DFT results

Hf2PtPdGe2 (Cm) by PBEsol+DMFT => largest paramagnetic-state d-shell local moment at long times 0.022 Bohr magnetons, largest equal-time local magnetic moment of any d shell 0.847 Bohr magnetons
IrRh2Pt (R-3m) by MS0 => DOS near E_F (about ±0.2 eV) 1.151 states/eV per atom, mean carrier speed at the Fermi energy 4.950 10⁵ m/s
FrRbSb3 (Fmmm) by HSE06 => unit cell dimension a 9.717 angstrom, b 11.25 angstrom, unit-cell parameter c 17.85 angstrom
Ta3Mo2Rh, (010) film, about 13 Å thick ({110} on the underlying cubic axes), with Cr for the outermost Mo by r2SCAN => DOS near E_F (about ±0.2 eV) 0.633 states/eV per atom, spin polarization near E_F -26.90 %, maximum site-projected spin moment 2.284 Bohr magnetons
MgTiAu4, (010) slab, t_film ≈ 9 Å, surface ∥ parent {001}_tet, Hg replacing the outermost Au by WC => computed VBM–CBM gap 0.00 eV
K2AuAsS4 (P21/m), V_K[0] (11-fold site), calculated in a cell of 32 atoms by TASK => computed largest gap near E_F 1.743 eV, computed energy separation between the highest filled and lowest empty states 0.000 eV
Ca6NiSb2 (10-10) (P-62m), thickness t = 7.1 Å by MS-PBEl => DOS near E_F (about ±0.2 eV) 0.535 states/eV per atom
Sn2Ge3SeTe4 (R3m), (11-20) surface, 8.7 Å film by SCAN+rVV10 => computed VBM–CBM gap 0.84 eV
Pt3Cu (11-20) (R-3m), thickness t = 5.4 Å by HSE06 (remark: doubtful: it includes the strain energy of another functional's geometry) => surface energy 2.10 J/m2
Mg3PdAl (Pmmn) by r2SCAN => atomic volume 19.3 Å3/atom
Ba2CuO2F2 (I4/mmm), V_Ba[0], 35-atom cell, μ_i = μ_i(pure element) by PBEsol => E_f 6.27 eV
In5Bi2Te (Fmm2), neutral Bi-on-Te antisite, 32-atom cell, from the pure elements by r2SCAN+D3(BJ) => E_f 0.62 eV
Cs2CaI4 (I4/mmm) by r2SCAN+D3(BJ) => directional harmonic mean hole mass ⟨1/m_h*⟩⁻¹ 1.751 m₀
MgIr8 (1 0 0) (I4/mmm), thickness t = 8.2 Å by MVS => vacuum work function 4.30 eV
Rh4Ni (R-3m), (0001) surface, 10.7 Å film by WC (remark: doubtful: it includes the strain energy of another functional's geometry) => surface energy 2.58 J/m2
AgPS4 (P-1), V_Ag[0] (site 2 of 2), calculated in a cell of 36 atoms by HSE06+D3(BJ) => computed energy separation between the highest filled and lowest empty states 1.252 eV, cell spin magnetic moment 1 Bohr magnetons, maximum site-projected spin moment 0.267 Bohr magnetons